Compound, Symmetry, Case, Method, Result
trigonal Ga2NP, "P3m1, trigonal", -, PET-OMAD-S (machine-learned potential), lowest optical phonon frequency at Γ (imaginary shown as negative) 90.24 cm⁻¹
Al2AsP, P-4m2, -0.5% uniaxial strain along [110], GGA-PBE, lowest optical phonon frequency at Γ (imaginary shown as negative) 120.4 cm⁻¹; mean electronic dielectric constant ε∞ 8.792
orthorhombic YSc2N3, "Immm, orthorhombic", -, GGA-PBEsol, lowest optical phonon frequency at Γ (imaginary shown as negative) 148.7 cm⁻¹
rhombohedral GaS, "R-3m, rhombohedral", biaxially strained by +1.2% in the (0001) plane, PBE+D3(BJ), lowest optical phonon frequency at Γ (imaginary shown as negative) 70.49 cm⁻¹
KNbO3, Pm-3m, -, PET-MAD-S 1.6 (machine-learned potential), lowest optical phonon frequency at Γ (imaginary shown as negative) -208.2 cm⁻¹
tetragonal ordered Ta0.5Nb0.5C, "P4/mmm, tetragonal", -, PET-MAD-S 1.6 (machine-learned potential), lowest optical phonon frequency at Γ (imaginary shown as negative) 28.85 cm⁻¹
SnS2, Fd-3m, -, GGA-PBE, lowest optical phonon frequency at Γ (imaginary shown as negative) 58.65 cm⁻¹
Sr2CaGa3Ge3H3, R3, -, PET-OMat-S+D3(BJ) (machine-learned potential), lowest optical phonon frequency at Γ (imaginary shown as negative) 93.46 cm⁻¹